Calculated properties

When the (100) surface of V3P (P42/n) is calculated with r²SCAN, the surface energy per unit area is 2.6 J m-2.
We ran r²SCAN on hexagonal GaNi4La (20-21) (P-6m2, #187) (nonmagnetic calculation) and found that its surface energy per unit area is 1.6 J m-2.
When rock-salt gallium nitride (331) (Fm-3m, #225) is calculated with r²SCAN, the surface energy per unit area is 1.2 J m-2.
We ran r²SCAN on the (112) surface of HoFeAl5 (P4/mmm) and found that its surface energy per unit area is 1.6 J m-2.
When the (0001) surface of Li2FeTi3O8 (R3m) is calculated with r²SCAN, the surface energy per unit area is 0.5 J m-2.
We ran r²SCAN on orthorhombic VTi2O4 (010) (Fdd2, #43) and found that its surface energy per unit area is 1.4 J m-2.
When triclinic HI3 (1-10) (P-1, #2) is calculated with r2SCAN+rVV10, the surface energy per unit area is 0.2 J m-2.
When orthorhombic Cr2V3B6 (151) (Cmmm, #65) (nonmagnetic calculation) is calculated with r²SCAN, the surface energy per unit area is 3.2 J m-2.